First-principles data

α-cristobalite SiO2(101) with 4.9 single silanols per nm², reaction Ta-O-H* + TiCl4 → Ta-O-TiCl3* + HCl (next cycle's ligand exchange; following O-H* + TaCl5 → O-TaCl4* + HCl and then O-TaCl4* + H2O → O-TaCl3(OH)* + HCl and then O-TaCl3(OH)* + H2O → O-TaCl2(OH)2* + HCl and then O-TaCl2(OH)2* + H2O → O-TaCl(OH)3* + HCl and then O-TaCl(OH)3* + H2O → O-Ta(OH)4* + HCl; the grafted Ta is bonded to one O and one OH of the surface), 1.63 nm² cell by HSE06-D3(BJ)//r2SCAN+rVV10 (remark: r2SCAN+rVV10 missed its lab check on barriers) -> energy barrier relative to the adsorbed reactants 1.01 eV, ΔETS (vs. separated reactants) -0.49 eV, reverse barrier height measured from the adsorbed product state 0.31 eV